Simulation summary

We ran r2SCAN+rVV10 on Rb2MgTe2 (space group Ibam) and found that its mean refractive index change per unit pressure is 20.19 10⁻³ per GPa, its highest photoelastic stress coefficient is 21.16 per TPa, its highest AO figure of merit for longitudinal acoustic waves is 13.07 10⁻¹⁵ s³/kg and its highest value of the Brillouin figure n⁷p²/(ρv) is 200 10⁻⁹ m² s/kg.

We ran r2SCAN on BaSr3H4I4 (space group No. 99) and found that its mean refractive index change per unit pressure is 112.98 10⁻³ per GPa, its highest photoelastic stress coefficient is 98.48 per TPa, its highest AO figure of merit for longitudinal acoustic waves is 467.11 10⁻¹⁵ s³/kg and its highest value of the Brillouin figure n⁷p²/(ρv) is 780.2 10⁻⁹ m² s/kg.

When TlCaI3 (space group No. 148) is calculated with r2SCAN+rVV10, the mean refractive index change per unit pressure is 47.99 10⁻³ per GPa, the highest AO figure of merit for longitudinal acoustic waves is 128.7 10⁻¹⁵ s³/kg and the highest value of the Brillouin figure n⁷p²/(ρv) is 1160.1 10⁻⁹ m² s/kg.

We ran r2SCAN+rVV10 on NbV2O6(PO4) (space group No. 85) and found that its mean refractive index change per unit pressure is 21.78 10⁻³ per GPa, its highest photoelastic stress coefficient is 10.42 per TPa, its highest AO figure of merit for longitudinal acoustic waves is 39.3 10⁻¹⁵ s³/kg and its highest value of the Brillouin figure n⁷p²/(ρv) is 1102.5 10⁻⁹ m² s/kg.